ScCo<sub>5</sub> [P6/mmm] was studied in r²SCAN, where its magnetic moment per atom equals 1.3 Bohr magnetons per atom.
K<sub>4</sub>AgNp<sub>3</sub>O<sub>12</sub> [Im-3m] was studied in r2SCAN+U, where its magnetic moment per atom equals 0.0 Bohr magnetons per atom.
Li<sub>8</sub>OsO<sub>6</sub> [P-1] was studied in r²SCAN, where its magnetic moment per atom equals 0.0 Bohr magnetons per atom.
Within r²SCAN, ZrNiRh<sub>2</sub> [P4/mmm] is found to have a magnetic moment per atom of 0.2 Bohr magnetons per atom.
CsK<sub>2</sub>TiBr<sub>6</sub> [P1] was studied in r2SCAN+U+rVV10, where its magnetic moment per atom equals 0.1 Bohr magnetons per atom.
Within r2SCAN+rVV10, PuBr<sub>3</sub>Cl [Imma] is found to have a magnetic moment per atom of 0.0 Bohr magnetons per atom.
Within r²SCAN, MnRh<sub>5</sub> [P4/mmm] is found to have a magnetic moment per atom of 0.0 Bohr magnetons per atom.
CrFe14Ge [Cmmm] was studied in r²SCAN, where its magnetic moment per atom equals 2.1 Bohr magnetons per atom.